First-principles data

Task: estimate the PBEsol result for HfZr3Ru4Sb4 (P-43m).
Answer: volume 20.5 Å³ per atom

Task: estimate the PBEsol result for KNa3S4O10 (Pm).
Answer: density 2.216 g/cm³, mean distance to the nearest neighbour 1.698 Å, lattice constant b 5.779 Å, mean distance from K to its 7 nearest neighbours 2.808 Å and mean distance from Na to its 7 nearest neighbours 2.630 Å

Task: estimate the HSEsol result for Sc2GeSi2 (P4/mbm) (remark: doubtful).
Answer: density of states within about 0.2 eV of the Fermi level 0.317 states/eV per atom

Task: estimate the PET-OMat-S (machine-learned potential) result for Al4PAs2Sb (I-42m) (remark: without LO-TO splitting).
Answer: highest zone-center phonon 395 cm⁻¹

Task: estimate the mBEEF result for MoRuIrO6 (P3m1) (ε_biax = -0.5% in the (0001) plane).
Answer: volume 9.6 Å³ per atom

Q: What does SevenNet-0 (machine-learned potential) give for BaHfAs2 (R-3m)?
A: The volume is 27.3 Å³ per atom.

Task: estimate the r²SCAN result for IrPdNi2Si2 (P4mm).
Answer: formation energy -0.60 eV per atom

Q: What does r²SCAN give for TiNb2Ru3 (P4/mmm)?
A: The formation energy is -0.44 eV per atom.

Task: estimate the PBEsol+U result for LiFeBr4 (I-4) (on the lattice of LiFeCl4).
Answer: largest spin moment on one atom 3.851 μB

Q: What does PBEsol give for GaAl5P6 (P-4m2) (remark: without LO-TO splitting)?
A: The highest zone-center phonon is 478 cm⁻¹.

Q: What does TASK give for C2BiO3 (C2/m)?
A: The hole mass (harmonic mean over directions) is 0.721 m_e.

Q: What does r²SCAN give for LaPd2Au4 (I4/mmm)?
A: The phonon-limited resistivity at 300 K is 14.3 μΩ cm.

Task: estimate the SCAN+rVV10 result for TiNbSnC (P-3m1).
Answer: volume 15.2 Å³ per atom

Task: estimate the r²SCAN result for BeZn3S2Se2 (Cmm2) (-1% biaxial strain in the (001) plane).
Answer: energy relative to the unstrained cell 1.295 meV/atom and mean in-plane stress, positive in tension -1.068 GPa

Q: What does PET-MAD-S 1.6 (machine-learned potential) give for B19 MoRh (Pmma) (+4.5% shear, axes [100] and [001])?
A: The lowest optical phonon at the zone centre (negative if imaginary) is 122.9 cm⁻¹.

Q: What does PBEsol give for ordered Ba0.875Ca0.125O (P-6m2)?
A: The volume is 19.1 Å³ per atom.